Relaxed structures from a DFT study of Ir on In's site in InP (F-43m)

They can include metastable forms and reference structures, such as a clean host or a free molecule. Learned potentials proposed many of the starting structures, and made any amorphous part.

A periodic cell (In127IrP128, charge +1, net moment 1 μB), relaxed in HSE06:
256
Lattice="-11.8044 11.8044 11.8044 11.8044 -11.8044 11.8044 11.8044 11.8044 -11.8044" pbc="T T T"
P 10.331 10.331 -7.386
In 5.898 5.898 -5.897
In 8.849 8.85 -5.905
P 7.378 4.426 -4.425
P 13.278 4.446 -4.445
P 4.426 7.378 -4.425
P 10.331 7.382 -4.433
P 7.382 10.332 -4.433
P 4.446 13.278 -4.445
In 11.806 2.964 -2.961
In 17.7 2.957 -2.954
In 8.856 5.904 -2.953
In 14.754 5.909 -2.958
In 5.904 8.856 -2.953
In 11.805 8.856 -2.951
In 2.964 11.806 -2.961
In 8.855 11.806 -2.951
In 5.909 14.754 -2.958
In 2.957 17.7 -2.954
In 5.908 2.951 -2.946
In 2.951 5.908 -2.946
P 7.388 1.478 -1.476
P 13.275 1.483 -1.479
P 19.172 1.468 -1.469
P 4.433 4.433 -1.479
P 10.333 4.433 -1.477
P 16.229 4.429 -1.476
P 1.478 7.389 -1.476
P 7.381 7.381 -1.478
P 13.282 7.38 -1.476
P 4.433 10.333 -1.477
P 10.33 10.33 -1.475
P 1.483 13.275 -1.479
P 7.379 13.282 -1.476
P 4.429 16.229 -1.476
P 1.468 19.172 -1.469
P 1.391 1.392 -1.273
In 5.922 0.005 0.003
In 11.804 0 -0.001
In 2.977 2.978 0.023
In 8.862 2.956 0.001
In 14.749 2.956 0
In 0.005 5.922 0.003
In 5.909 5.91 0.006
In 11.806 5.907 0.002
In 2.956 8.862 0.001
In 8.855 8.856 0.002
In 0 11.805 -0.001
In 5.907 11.806 0.002
In 2.956 14.749 0
P 1.293 -1.294 1.293
P -1.293 1.294 1.293
P 7.386 -1.477 1.475
P 13.275 -1.481 1.479
P 4.445 1.487 1.47
P 10.334 1.481 1.479
P 16.223 1.477 1.475
P 1.487 4.446 1.47
P 7.386 4.433 1.478
P 13.279 4.433 1.48
P -1.477 7.386 1.475
P 4.433 7.387 1.478
P 10.332 7.382 1.479
P 1.481 10.334 1.48
P 7.382 10.332 1.479
P -1.481 13.275 1.48
P 4.433 13.279 1.48
P 1.477 16.223 1.475
In 5.894 -2.942 2.942
In 2.911 0.035 2.888
In 20.698 -0.035 2.888
In 0.035 2.912 2.888
In 17.714 2.942 2.942
In -2.942 5.895 2.942
In 2.942 17.714 2.942
In -0.035 20.698 2.888
In 11.804 -2.961 2.961
In 17.692 -2.962 2.96
In 8.861 0.001 2.951
In 14.748 0 2.951
In 5.917 2.962 2.96
In 11.804 2.962 2.96
In 2.962 5.918 2.96
In 8.86 5.91 2.959
In 14.759 5.903 2.956
In 0 8.861 2.951
In 5.91 8.86 2.959
In 11.807 8.856 2.955
In -2.962 11.805 2.961
In 2.962 11.805 2.961
In 8.855 11.808 2.955
In 0 14.748 2.951
In 5.903 14.759 2.956
In -2.962 17.692 2.96
P 7.367 -4.42 4.42
P 13.277 -4.441 4.444
P 4.382 -1.461 4.374
P 10.33 -1.478 4.428
P 16.227 -1.474 4.426
P 1.473 1.474 4.418
P 7.382 1.474 4.426
P 13.278 1.478 4.428
P 19.227 1.462 4.374
P -1.462 4.382 4.375
P 4.431 4.431 4.428
P 10.332 4.442 4.444
P 16.241 4.421 4.42
P -4.421 7.368 4.42
P 1.474 7.382 4.426
P 7.384 7.384 4.437
P 13.282 7.383 4.437
P -1.478 10.331 4.429
P 4.442 10.332 4.445
P 10.331 10.331 4.433
P -4.442 13.277 4.445
P 1.478 13.278 4.428
P 7.383 13.282 4.437
P -1.474 16.227 4.426
P 4.421 16.241 4.42
P 1.462 19.227 4.375
In 5.898 -5.897 5.898
In 11.801 -5.921 5.926
In 14.753 -2.951 5.906
In 2.941 -2.941 5.884
In 8.848 -2.95 5.898
In 0 0 5.901
In 5.878 0.002 5.875
In 11.804 0 5.902
In 17.731 -0.002 5.875
In -2.941 2.941 5.884
In 2.955 2.955 5.899
In 8.856 2.952 5.906
In 14.761 2.95 5.898
In -5.898 5.898 5.898
In 0.002 5.878 5.875
In 5.906 5.907 5.907
In 11.808 5.921 5.926
In -2.95 8.848 5.898
In 2.952 8.856 5.906
In 8.859 8.859 5.913
In -5.921 11.801 5.926
In 0 11.805 5.902
In 5.921 11.808 5.926
In -2.952 14.753 5.906
In 2.95 14.761 5.898
In -0.002 17.731 5.875
P 7.375 -7.375 7.38
P 13.278 -7.409 7.419
P 4.418 -4.418 7.363
P 10.327 -4.424 7.38
P 1.474 -1.474 7.374
P 7.359 -1.473 7.359
P 13.281 -1.472 7.378
P -1.474 1.475 7.374
P 4.422 1.473 7.372
P 10.327 1.473 7.378
P -4.418 4.418 7.363
P 1.473 4.422 7.372
P 7.379 4.427 7.379
P 13.282 4.425 7.38
P -7.375 7.375 7.38
P -1.474 7.359 7.359
P 4.426 7.379 7.379
P 10.331 7.409 7.419
P -4.425 10.327 7.38
P 1.473 10.328 7.378
P 7.409 10.331 7.419
P -7.41 13.278 7.419
P -1.473 13.281 7.378
P 4.425 13.282 7.38
In 5.895 -2.95 8.847
In 8.841 -0.001 8.843
In -2.95 5.896 8.847
In -0.001 8.841 8.843
In 11.797 -8.882 8.907
In 8.848 -5.895 8.85
In 11.802 -2.943 8.854
In 2.949 -0.001 8.854
In -0.001 2.949 8.854
In 5.9 2.949 8.851
In 11.807 2.944 8.854
In 2.948 5.9 8.851
In 8.853 5.896 8.858
In -5.896 8.848 8.85
In 5.896 8.854 8.858
In 11.812 8.882 8.907
In -8.883 11.797 8.908
In -2.944 11.802 8.854
In 2.943 11.807 8.854
In 8.882 11.812 8.907
P 10.336 -7.367 10.335
P 7.376 -4.425 10.328
P 4.425 -1.477 10.328
P 10.322 -1.471 10.325
P 1.474 1.475 10.329
P 7.372 1.472 10.327
P -1.478 4.425 10.329
P 4.423 4.424 10.326
P 10.326 4.416 10.328
P -4.425 7.376 10.328
P 1.471 7.372 10.327
P 7.372 7.372 10.325
P -7.368 10.337 10.335
P -1.471 10.322 10.325
P 4.416 10.326 10.328
P 10.413 10.412 10.53
In 8.895 -8.895 11.769
In 5.924 -5.924 11.802
In 2.96 -2.96 11.807
In 8.849 -2.944 11.804
In 0 0 11.807
In 5.897 -0.001 11.806
In 2.949 2.949 11.807
In 8.848 2.943 11.806
In -2.96 2.96 11.807
In -5.924 5.924 11.802
In -0.001 5.898 11.806
In 5.895 5.895 11.81
In 11.799 5.883 11.807
In -2.944 8.849 11.804
In 2.942 8.848 11.806
In 8.827 8.827 11.827
In -8.896 8.895 11.769
In 5.883 11.799 11.807
P 7.422 -7.422 13.269
P 4.442 -4.442 13.28
P 1.48 -1.48 13.28
P 7.372 -1.474 13.285
P -1.48 1.48 13.28
P 4.422 1.473 13.283
P -4.442 4.443 13.28
P 1.473 4.423 13.283
P 7.371 4.418 13.282
P -7.422 7.422 13.269
P -1.475 7.372 13.285
P 4.418 7.371 13.282
P 10.317 7.359 13.274
P 7.359 10.318 13.274
In 5.902 -2.954 14.76
In 2.949 -0.003 14.759
In -0.003 2.949 14.759
In 5.895 2.945 14.763
In -2.955 5.902 14.76
In 2.945 5.895 14.763
P 4.421 -1.477 16.242
P 1.473 1.473 16.237
P -1.478 4.422 16.242
P 4.42 4.42 16.242
P 7.373 7.374 16.232
In 2.948 -2.948 17.722
In 0 0 17.712
In -2.949 2.949 17.722
In 2.945 2.945 17.717
P 1.465 -1.465 19.21
P -1.465 1.466 19.21
Ir 0 0 23.53

A periodic cell (In127IrP128, net moment 2 μB), relaxed in r2SCAN:
256
Lattice="-11.8135 11.8135 11.8135 11.8135 -11.8135 11.8135 11.8135 11.8135 -11.8135" pbc="T T T"
P 10.5 13.068 -10.499
In 11.821 8.908 -8.888
In 8.902 11.791 -8.901
P 7.382 7.384 -7.382
P 13.286 7.407 -7.4
P 10.337 10.332 -7.374
P 7.415 13.277 -7.415
In 5.906 5.906 -5.906
In 11.814 5.921 -5.918
In 8.857 8.858 -5.902
In 5.923 11.813 -5.923
P 7.383 4.43 -4.43
P 13.289 4.439 -4.437
P 4.428 7.38 -4.428
P 10.337 7.384 -4.427
P 7.382 10.338 -4.428
P 4.44 13.291 -4.44
In 5.906 2.955 -2.952
In 11.813 2.958 -2.959
In 2.953 5.9 -2.952
In 8.86 5.906 -2.951
In 14.768 5.906 -2.952
In 5.904 8.859 -2.952
In 2.959 11.815 -2.959
In 8.858 11.816 -2.951
In 5.904 14.774 -2.956
In 11.815 8.861 -2.95
In 2.943 17.745 -2.943
P 7.387 1.477 -1.478
P 13.287 1.478 -1.479
P 4.415 4.411 -1.474
P 10.338 4.43 -1.476
P 16.244 4.426 -1.474
P 1.475 7.377 -1.475
P 7.376 7.377 -1.475
P 13.292 7.382 -1.474
P 4.428 10.336 -1.476
P 10.334 10.336 -1.474
P 1.479 13.291 -1.48
P 7.378 13.295 -1.477
P 4.423 16.256 -1.478
P 1.463 19.231 -1.463
P 1.347 1.354 -1.347
In 5.91 0.005 0.004
In 11.812 0 0
In 2.927 2.903 -0.017
In 20.741 2.864 -0.019
In 8.862 2.953 0.001
In 14.764 2.952 0.002
In 0.002 5.892 -0.001
In 5.896 5.894 0
In 11.814 5.907 0.002
In 17.75 5.873 0.002
In 2.951 8.857 0
In 8.855 8.857 0
In 0.001 11.814 -0.001
In 5.904 11.815 0
In 2.951 14.772 -0.001
In -0.005 17.736 0.005
P 1.327 -1.296 1.396
P 7.386 -1.476 1.478
P 13.287 -1.477 1.479
P 4.431 1.475 1.479
P 10.34 1.481 1.483
P 16.241 1.475 1.477
P 1.48 4.407 1.464
P 7.385 4.429 1.478
P 13.29 4.432 1.481
P 19.249 4.371 1.46
P -1.474 7.375 1.474
P 4.426 7.377 1.477
P 10.336 7.384 1.477
P 1.476 10.336 1.477
P 7.379 10.336 1.476
P -1.478 13.29 1.478
P 4.427 13.293 1.475
P 1.474 16.251 1.474
P -1.475 19.221 1.474
In 2.942 -0.006 2.937
In 0.019 2.865 2.887
In 17.732 2.945 2.947
In -2.944 5.884 2.944
In 2.949 5.891 2.947
In -2.948 17.734 2.948
In 11.813 -2.957 2.958
In 17.715 -2.956 2.956
In 5.904 -2.949 2.954
In 8.862 0 2.957
In 14.764 0.002 2.955
In 5.907 2.952 2.954
In 11.812 2.963 2.965
In 8.861 5.908 2.956
In 14.77 5.906 2.957
In -0.002 8.856 2.951
In 5.904 8.857 2.953
In 11.814 8.862 2.952
In -2.957 11.814 2.957
In 2.953 11.814 2.953
In 8.857 11.814 2.951
In 0 14.771 2.951
In 5.903 14.772 2.951
In 2.948 17.732 2.952
P 7.381 -4.429 4.428
P 13.288 -4.437 4.438
P 4.424 -1.477 4.426
P 10.338 -1.478 4.434
P 16.241 -1.476 4.431
P 1.487 1.465 4.437
P 7.386 1.479 4.433
P 13.29 1.481 4.436
P -1.46 4.372 4.379
P 4.431 4.428 4.431
P 10.341 4.449 4.449
P 16.253 4.425 4.425
P -4.422 7.368 4.422
P 1.474 7.374 4.423
P 7.385 7.385 4.432
P 13.292 7.389 4.435
P -1.479 10.334 4.429
P 4.43 10.335 4.431
P 10.336 10.338 4.427
P -4.437 13.29 4.437
P 1.475 13.292 4.428
P 7.38 13.293 4.427
P -1.477 16.25 4.426
P 4.426 16.251 4.425
In 5.906 -5.906 5.906
In 11.813 -5.92 5.918
In 2.954 -2.954 5.907
In 8.86 -2.957 5.91
In 14.766 -2.955 5.909
In 0.001 -0.003 5.91
In 5.904 0.001 5.905
In 11.813 0.001 5.91
In -2.947 2.945 5.894
In 2.956 2.953 5.909
In 8.862 2.958 5.911
In 14.769 2.961 5.909
In -5.906 5.906 5.906
In -0.002 5.874 5.877
In 5.907 5.907 5.907
In 11.812 5.937 5.934
In -2.955 8.853 5.903
In 2.95 8.854 5.903
In 8.859 8.864 5.91
In -5.919 11.814 5.919
In -0.002 11.813 5.904
In 5.909 11.815 5.909
In -2.953 14.771 5.904
In 2.951 14.771 5.903
P 4.431 -4.431 7.385
P 10.336 -4.437 7.388
P 1.479 -1.478 7.388
P 7.382 -1.479 7.384
P 13.29 -1.477 7.386
P -1.477 1.475 7.385
P 4.433 1.477 7.388
P 10.338 1.48 7.386
P -4.426 4.425 7.374
P 1.474 4.426 7.383
P 7.388 4.438 7.387
P 13.292 4.442 7.391
P -7.385 7.388 7.385
P -1.475 7.363 7.364
P 4.428 7.383 7.382
P 10.342 7.431 7.425
P -4.432 10.334 7.383
P 1.474 10.333 7.379
P 7.387 10.337 7.389
P -7.402 13.292 7.402
P -1.477 13.292 7.38
P 4.425 13.291 7.38
P 10.334 13.288 7.383
P 7.382 16.241 7.383
In -0.003 8.849 8.848
In 8.867 -5.923 8.866
In 5.911 -2.96 8.864
In 11.814 -2.957 8.863
In 2.956 -0.002 8.864
In 8.86 0 8.86
In -0.002 2.952 8.862
In 5.91 2.957 8.863
In 11.814 2.959 8.863
In -2.957 5.906 8.856
In 2.952 5.906 8.858
In 8.861 5.919 8.866
In -5.916 8.868 8.864
In 5.906 8.859 8.86
In 11.801 8.943 8.919
In -8.895 11.832 8.895
In -2.952 11.814 8.858
In 2.949 11.812 8.857
In 8.876 11.807 8.871
In 5.904 14.766 8.858
P 10.35 -7.407 10.334
P 7.39 -4.44 10.339
P 4.435 -1.48 10.34
P 10.336 -1.478 10.338
P 1.479 1.478 10.339
P 7.386 1.478 10.339
P -1.481 4.432 10.337
P 4.436 4.438 10.338
P 10.339 4.437 10.339
P -4.435 7.389 10.335
P 1.474 7.382 10.334
P 7.399 7.407 10.341
P -1.475 10.332 10.33
P 4.425 10.336 10.334
P -7.391 10.354 10.342
P 7.377 13.278 10.327
P 10.418 10.515 10.484
In 2.965 -2.964 11.817
In 8.862 -2.958 11.816
In 0 0 11.815
In 5.91 0 11.815
In -2.965 2.964 11.814
In 2.958 2.958 11.813
In 8.863 2.958 11.814
In -5.935 5.938 11.814
In -0.002 5.907 11.813
In 5.918 5.921 11.813
In -8.92 8.943 11.826
In -2.953 8.861 11.813
In 2.949 8.861 11.812
In 8.887 8.909 11.806
Ir -11.79 11.788 11.79
In 5.903 11.811 11.813
P 4.45 -4.451 13.288
P 1.483 -1.481 13.288
P 7.384 -1.479 13.292
P -1.483 1.481 13.287
P 4.433 1.478 13.29
P -4.449 4.449 13.285
P 1.476 4.43 13.289
P 7.387 4.436 13.29
P -7.426 7.432 13.285
P -1.477 7.384 13.29
P 4.426 7.383 13.289
P 7.373 10.333 13.291
In 5.91 -2.96 14.769
In 2.956 0 14.766
In -0.001 2.953 14.765
In 5.909 2.957 14.766
In -2.956 5.908 14.766
In 2.951 5.906 14.767
P 4.43 -1.479 16.245
P 1.477 1.477 16.24
P -1.478 4.429 16.242
P 4.429 4.43 16.244
In 2.949 -2.946 17.729
In -0.005 0.006 17.717
In -2.954 2.952 17.72
In 2.952 2.955 17.721
P 1.472 -1.459 19.205
P 1.475 4.411 19.213
In 0.018 2.903 20.699

A periodic cell (In127IrP128), relaxed in r2SCAN:
256
Lattice="-11.8135 11.8135 11.8135 11.8135 -11.8135 11.8135 11.8135 11.8135 -11.8135" pbc="T T T"
P 10.358 13.039 -10.358
In 11.793 8.979 -8.929
In 8.783 11.819 -8.783
P 7.379 7.386 -7.379
P 13.267 7.454 -7.439
P 10.309 10.346 -7.359
P 7.328 13.308 -7.328
In 5.907 5.905 -5.906
In 11.817 5.947 -5.941
In 8.851 8.855 -5.889
In 5.871 11.807 -5.871
In 11.803 11.809 -5.895
In 8.852 14.767 -5.892
P 13.287 4.453 -4.454
P 7.394 4.435 -4.435
P 4.424 7.371 -4.423
P 10.341 7.386 -4.424
P 7.37 10.333 -4.414
P 4.405 13.298 -4.405
P 10.332 13.291 -4.418
In 2.95 5.887 -2.95
In 8.865 5.906 -2.951
In 14.767 5.91 -2.96
In 5.897 8.849 -2.943
In 11.816 8.864 -2.947
In 2.938 11.81 -2.938
In 8.852 11.814 -2.945
In 5.897 14.775 -2.943
In 2.948 17.742 -2.948
P 19.188 1.468 -1.468
P 4.402 4.383 -1.478
P 10.341 4.429 -1.477
P 16.241 4.426 -1.481
P 1.472 7.363 -1.472
P 7.368 7.362 -1.471
P 13.294 7.382 -1.475
P 4.42 10.329 -1.469
P 10.331 10.334 -1.471
P 1.469 13.296 -1.469
P 7.373 13.293 -1.47
P 4.42 16.259 -1.471
P 1.476 19.23 -1.476
In 11.814 0.002 0
In 17.708 -0.004 0.011
Ir 0.001 0.196 -0.002
In 2.912 2.862 -0.03
In 20.716 2.861 0.029
In 8.867 2.951 0.002
In 14.76 2.951 -0.003
In 0 5.871 0
In 5.885 5.875 0.001
In 11.814 5.907 0
In 17.742 5.874 -0.001
In 2.948 8.845 0.004
In 8.848 8.851 0
In 0 11.808 0
In 5.897 11.811 0.003
In 2.947 14.777 0.004
In 8.844 14.779 0.003
In 0 17.752 0
P 1.259 -1.242 1.26
P 7.391 -1.474 1.478
P 13.285 -1.48 1.483
P 19.172 -1.468 1.504
P 4.439 1.468 1.467
P 10.342 1.48 1.487
P 16.231 1.478 1.481
P 1.462 4.365 1.461
P 7.386 4.426 1.481
P 13.286 4.429 1.477
P 19.226 4.382 1.477
P -1.471 7.363 1.471
P 4.42 7.361 1.481
P 10.334 7.382 1.475
P 16.259 7.362 1.471
P 1.481 10.332 1.481
P 7.373 10.33 1.476
P -1.468 13.296 1.469
P 4.425 13.294 1.478
P 10.327 13.293 1.472
P 1.474 16.263 1.473
P -1.476 19.23 1.475
In 5.893 -2.943 2.943
In 2.886 0.021 2.885
In -0.029 2.861 2.911
In -2.949 5.887 2.95
In 2.938 5.863 2.938
In 0.004 8.845 2.947
In 11.812 8.864 2.947
In -2.937 11.81 2.937
In 8.853 11.812 2.948
In 0.005 14.777 2.946
In -2.948 17.742 2.948
In 2.942 17.757 2.942
In 11.814 -2.963 2.966
In 17.703 -2.959 2.963
In 8.865 -0.002 2.96
In 14.758 0 2.962
In 5.907 2.948 2.953
In 11.811 2.966 2.97
In 17.705 2.953 2.962
In 8.86 5.91 2.96
In 14.763 5.906 2.951
In 5.901 8.848 2.956
In 2.962 11.81 2.961
In 5.898 14.777 2.953
P 7.372 -4.422 4.424
P 4.38 -1.459 4.379
P 10.337 -1.484 4.44
P 16.228 -1.481 4.443
P 1.467 1.468 4.438
P 7.386 1.479 4.434
P 13.284 1.479 4.44
P -1.477 4.382 4.401
P 4.433 4.423 4.432
P 16.234 4.435 4.434
P -4.423 7.371 4.423
P 1.481 7.361 4.42
P 7.39 7.391 4.442
P 13.287 7.386 4.424
P -1.469 10.329 4.42
P 4.446 10.336 4.446
P 10.335 10.34 4.423
P -4.405 13.298 4.405
P 1.479 13.294 4.425
P 7.379 13.292 4.427
P -1.471 16.259 4.42
P 4.418 16.266 4.417
P 10.34 4.453 4.453
In 5.904 -5.905 5.904
In 8.858 -2.965 5.912
In 14.756 -2.964 5.917
In 2.943 -2.943 5.892
In 5.881 0 5.88
In 11.811 -0.002 5.916
In 2.953 2.948 5.907
In 8.861 2.963 5.915
In 14.757 2.962 5.916
In -5.906 5.905 5.906
In 0.001 5.874 5.885
In 5.909 5.909 5.909
In 11.81 5.947 5.941
In -2.943 8.849 5.897
In 2.956 8.848 5.901
In 8.871 8.87 5.921
In -5.87 11.807 5.87
In 0.003 11.811 5.897
In 5.933 11.814 5.933
In -2.943 14.775 5.897
In 2.953 14.777 5.897
In 8.86 14.762 5.906
P -7.327 13.308 7.327
P 10.333 -4.452 7.393
P 4.424 -4.422 7.371
P 1.479 -1.474 7.39
P 7.367 -1.478 7.367
P 13.283 -1.484 7.394
P 4.435 1.479 7.386
P 10.335 1.48 7.389
P -4.434 4.435 7.393
P 1.481 4.426 7.386
P 13.285 4.445 7.393
P 7.396 4.452 7.395
P -7.378 7.386 7.379
P -1.47 7.362 7.368
P 4.442 7.391 7.389
P 10.361 7.455 7.439
P -4.414 10.332 7.37
P 1.477 10.33 7.373
P 7.434 10.354 7.434
P -1.47 13.293 7.373
P 4.428 13.292 7.379
P 7.381 16.236 7.381
In 0 8.85 8.847
In -8.782 11.82 8.782
In 0.003 14.779 8.843
In 8.875 -5.95 8.875
In 5.913 -2.965 8.857
In 11.809 -2.969 8.866
In 2.961 -0.002 8.865
In 8.852 -0.004 8.852
In 0.003 2.951 8.867
In 5.916 2.963 8.86
In 11.809 2.963 8.867
In -2.951 5.906 8.864
In 2.96 5.91 8.86
In 8.872 5.944 8.871
In -5.889 8.855 8.851
In 5.921 8.87 8.87
In 11.834 8.979 8.929
In -2.944 11.814 8.851
In 2.949 11.812 8.853
In 8.928 11.835 8.927
In -5.891 14.767 8.851
In 5.906 14.762 8.86
P 7.394 -4.452 10.332
P 4.441 -1.484 10.337
P 10.333 -1.482 10.333
P 1.487 1.48 10.342
P 7.389 1.48 10.335
P -1.477 4.429 10.341
P 10.34 4.449 10.34
P 4.454 4.453 10.34
P -4.423 7.386 10.341
P 1.475 7.382 10.333
P -7.359 10.346 10.309
P -1.471 10.334 10.33
P 4.423 10.34 10.335
P -4.417 13.291 10.332
P 1.472 13.293 10.326
P 10.352 -7.449 10.351
P 7.439 7.454 10.36
P -10.356 13.041 10.356
P 10.553 10.571 10.554
In 2.966 -2.963 11.814
In 8.866 -2.969 11.809
In 0 0.002 11.813
In 5.917 -0.002 11.811
In 2.97 2.966 11.81
In 8.867 2.963 11.809
In -5.941 5.947 11.817
In 0 5.907 11.813
In 5.941 5.947 11.81
In -2.947 8.864 11.815
In 2.947 8.864 11.811
In -8.93 8.98 11.793
In 8.929 8.979 11.833
In -5.894 11.809 11.802
P 1.484 -1.48 13.284
P 7.394 -1.485 13.283
P 4.441 1.479 13.284
P 1.478 4.429 13.286
P 7.393 4.445 13.284
P -4.453 4.453 13.287
P -1.475 7.382 13.293
P 4.424 7.386 13.286
P -7.439 7.455 13.266
In 5.917 -2.964 14.756
In 2.963 0 14.758
In -0.002 2.951 14.76
In 5.917 2.962 14.756
In -2.96 5.91 14.767
In 2.951 5.906 14.762
P 4.444 -1.481 16.228
P 1.482 1.478 16.231
P -1.481 4.426 16.241
P 4.435 4.435 16.233
P 1.471 7.362 16.259
In 2.963 -2.958 17.703
In 0.011 -0.004 17.707
In 2.962 2.954 17.705
In -0.001 5.875 17.742
P 1.505 -1.467 19.173
P -1.467 1.468 19.188
P 1.478 4.383 19.225
In 0.03 2.862 20.715
